DFT results

formula & space group & case & method & remark & result \\
\hline
MnFeNi & P3m1 & - & BLYP & - & mean atomic volume 11.1 Å3/atom \\
zinc chromite (ZnCr$_2$O$_4$) & I4$_1$/amd & neutral Cr monovacancy, 28-atom cell & DFT-PBE & - & average outward movement of the atoms coordinating the defect site 0.179 angstrom; largest host-atom relaxation distance 0.250 angstrom \\
In$_6$SbAs$_5$ & P31m & - & DFT-PBE & doubtful: it includes the strain energy of another functional's geometry & E$_f$ -0.21 eV per atom \\
Hf4ZrTi3S16 & P-3m1 & - & PBE+D3(BJ) & - & stiffness matrix element C44 13.96 GPa; maximum zone-centre phonon frequency ω$_{max}$ of the modelled cell 353.4 cm⁻¹ \\
GeBiInTe$_4$ & R3m & isolated sheet, 2 layers & PBE+rVV10L & doubtful & VBM depth below vacuum 4.79 eV \\
CdZnSeTe & R3m & - & DFT-r2SCAN & - & cell length a 4.333 angstrom; cell length c 21.18 angstrom; mass density 5.560 g cm⁻³; mean nearest-neighbor separation 2.553 angstrom; shortest interatomic contact 2.451 angstrom \\
MgVPBr & P4/mmm & neutral P monovacancy, 32-atom cell & DFT-PBE & - & average outward movement of the atoms coordinating the defect site 0.311 angstrom; largest host-atom relaxation distance 0.490 angstrom \\
ZrCo$_6$Si$_4$Ge$_2$ & P3m1 & - & RPBE & doubtful: the average over energy may be far from the value at the Fermi level itself, and can even change the other way & D(E) averaged from about 0.4 eV below to about 0.4 eV above E$_F$ 0.618 states/eV per atom \\
SiS2 & - & Cl substituting for S in a sheet, 1 in 24 & DFT-PBEsol & - & cell length a 3.366 angstrom; thickness d from the bottommost to the topmost atom 2.728 angstrom; mean dopant-site bond length (CN = 2) 2.265 angstrom; areal strain based on area per atom 1.304 % \\
Sn$_2$GeSSe$_5$ & - & In replacing Sn (next to 2 S and 4 Se) in a sheet, 16.7% In & DFT-PBE & doubtful & E$_{vac}$ − E$_F$ 5.73 eV \\
Sc$_3$InN$_4$ & P4/mmm & - & r²SCAN+rVV10 & - & calculated widest band gap in the vicinity of the Fermi level 0.697 eV; calculated HOMO-LUMO gap 0.697 eV \\
Zn$_3$CdSe$_2$S$_2$ & Pm & - & HSE06@PBE & - & calculated energy band gap 2.40 eV \\